Computed values

formula  symmetry  system  functional  remark  result
Pd(111) contact to 1L-InSe  -  -  r2SCAN+rVV10 with HSE06 band edges  this method failed a lab check: a barrier's change between two contacts, against spectra  n-type Schottky barrier height 0.660 eV; p-type Schottky barrier height 1.75 eV
Re(0001) (P6$_3$/mmc)/CdS(111)A (F$\bar{4}$3m) stack  -  -  r2SCAN+rVV10 with HSE06 band edges  this method failed a lab check: a barrier's change between two metals on one substrate  n-type Schottky barrier height 0.821 eV; p-type Schottky barrier height 1.29 eV
orthorhombic KGdThTe$_6$  Imm2  -  r2SCAN  -  mean atomic volume 36.3 Å³/atom
Al(111) (Fm$\bar{3}$m) deposited on MoTe$_2$(0001) (P6$_3$/mmc)  -  -  r2SCAN+rVV10  -  shortest nearest-neighbour distance across the interface 3.10 Å; interface dipole -0.185 eV
TiW(100) (Fd$\bar{3}$m) [bcc (100)] deposited on BAsO$_4$(100) (I$\bar{4}$)  -  -  r2SCAN+rVV10  -  shortest nearest-neighbour distance across the interface 1.92 Å; interface dipole -2.56 eV
ZrTe(10$\bar{1}$1) (P$\bar{6}$m2) deposited on SiC(110) (F$\bar{4}$3m)  -  -  r2SCAN+rVV10  this method failed a lab check: work of separation  ideal work of separation 2.67 J/m²
ScNiSb(110) (F$\bar{4}$3m)/ZnS(110) (F$\bar{4}$3m) heterointerface  -  -  r2SCAN+rVV10 with HSE06 band edges  -  valence-band edge of ScNiSb above that of ZnS 2.17 eV; conduction-band edge of ScNiSb above that of ZnS -0.870 eV
monoclinic Nb$_5$Sn  C2/m  partner: MgO(001)  r2SCAN  -  r²SCAN work of adhesion W$_{ad}$ with MgO(001) 1.36 J/m²; wetting ratio on MgO(001) (r2SCAN) 0.32